gallium nitride (GaN), Mn-F pair (Mn_Ga–Fᵢ), charge -1, spin 2, about Cs symmetry, nucleus: Ga with 4 N at 1.89 to 1.96 Å, 3.22 Å from the atom with the most spin, mean of 2 alike / DD-PBE0 on HSE06 geometries (remark: the isotropic part lacks core polarization) / A_iso(⁶⁹Ga): 9.98 MHz / b(⁶⁹Ga) (axial hf term, A∥ = a + 2b): 0.69 MHz